According to r²SCAN+rVV10, non-crystalline Ti-Pb-O (cation ratio Ti:Pb = 88:12) (remark: a learned potential made the glass) has an electronic contribution to the dielectric constant of 5.42 and a total static dielectric constant of 31.5. At the r²SCAN+rVV10 level, non-crystalline bismuth lead oxide (Bi₀.₆₆Pb₀.₃₄O₁.₃₃) (remark: a learned potential made the glass; the cells have voids) shows an electronic contribution to the dielectric constant of 5.10 and a total static dielectric constant of 24.3. At the r²SCAN+rVV10 level, non-crystalline Si₀.₈₂₂N₀.₁₇₈:H (27 at.% H, ρ = 1.966 g/cm³) (remark: a learned potential made the glass) shows an electronic contribution to the dielectric constant of 8.97 and a total static dielectric constant of 11.0. According to r²SCAN+rVV10, non-crystalline Se-Sb-Ge (25 at.% Sb and 21 at.% Ge, balance Se) (remark: a learned potential made the glass) has an electronic contribution to the dielectric constant of 11.0 and a total static dielectric constant of 24.8. According to r²SCAN+rVV10, non-crystalline hafnium niobium oxide (Hf₀.₆₂Nb₀.₃₈O₂.₁₉) (remark: a learned potential made the glass) has an electronic contribution to the dielectric constant of 4.56 and a total static dielectric constant of 20.1.